HSE03 gives a 2D sheet of ordered Hf0.5Zr0.5BiI0.5Cl0.5 (remark: doubtful: this k-mesh is coarse for a metal) a work function of 4.3 eV. PBE+D3(BJ)+U gives a 2D sheet of SnCuO2 (uniaxially strained by +2% along a shortest lattice vector, transverse dimensions unchanged) a work function of 5.3 eV. PBEsol gives a 2D sheet of SnZrSe4 (at the lattice parameters of TiSnSe4) a work function of 5.6 eV. PBE gives a 2D sheet of ordered Hf0.5Ti0.5SeTe (remark: doubtful) a work function of 5.0 eV. PBEsol predicts that a sheet of In2Sb2Se3Te3 (on the lattice of Bi2Sb2Se3Te3) (remark: doubtful) has a work function of 5.4 eV. PBEsol predicts that a 2D sheet of VHfS4 (uniaxial strain of -0.8% in the sheet plane, transverse to the shortest primitive vector) has a work function of 5.7 eV. PBEsol predicts that a 2D sheet of VHfSe2Te2 (uniaxially strained by +1% along a shortest lattice vector) (remark: doubtful) has a work function of 5.2 eV. PBEsol gives a 2D sheet of TiSSe a work function of 5.4 eV. PBEsol predicts that a sheet of HfSnSeS3 (+1% uniaxial strain along a shortest lattice vector) has a work function of 6.2 eV. LDA predicts that a 2D sheet of VTe2 (in-plane εxx = εyy = +1%) has a work function of 4.9 eV. MS2 predicts that a 2D sheet of NbAsBr (remark: doubtful) has a work function of 4.1 eV. PBE gives a sheet of Tl3Ga3Se2STe3 (remark: doubtful) a work function of 4.5 eV. PBE gives a 2D sheet of MoSSe (at the lattice parameters of GeSSe) (remark: doubtful) a work function of 5.4 eV. PBE predicts that a 2D sheet of MoReS4 has a work function of 4.3 eV. PBEsol gives a 2D sheet of CrCoS2Br2 (in-plane εxx = εyy = +0.8%) (remark: doubtful) a work function of 5.6 eV. LDA predicts that a sheet of AuF2 has a work function of 6.5 eV.